Simulation summary

r2SCAN+rVV10 run on PmP2O6Br in Pbcm finished: mass per unit volume = 4.32 g/cc, energy above the lowest-energy combination of other phases = 57 meV atom⁻¹
r2SCAN run on Sr3Y2Si3 in Fmm2 finished: mass per unit volume = 3.74 g/cc, energy above the lowest-energy combination of other phases = 113 meV atom⁻¹, cohesive energy per atom = 3.97 eV atom⁻¹, total density of states (TDOS) at E_F = 0.09 per eV per atom
r2SCAN+rVV10 run on RuWO4 in P21212 finished: mean atomic volume = 10.4 Å³/atom
r2SCAN run on Nb-Au-Sn compound NbAuSn2 in P6/mmm finished: mean atomic volume = 23.3 Å³/atom
r2SCAN+rVV10 run on SbBSeS3 in Cmcm finished: mass per unit volume = 4.08 g/cc, energy above the lowest-energy combination of other phases = 282 meV atom⁻¹, cohesive energy per atom = 3.58 eV atom⁻¹, total density of states (TDOS) at E_F = 0.22 per eV per atom
vdW-DF-cx run on CdI2-type SiS2 in P-3m1 finished: E_exf per unit area = 20.0 meV Å⁻²
r2SCAN run on Sr2AlSbO5 in P212121 finished: mass per unit volume = 5.05 g/cc, energy above the lowest-energy combination of other phases = 131 meV atom⁻¹, cohesive energy per atom = 5.31 eV atom⁻¹
HSE06 run on lutetium copper oxide (LuCu2O4) in I41/a finished: bulk modulus K at the HSE06 level = 179 GPa, shear modulus calculated with the HSE06 hybrid functional = 81 GPa, Young's modulus calculated with HSE06 = 211 GPa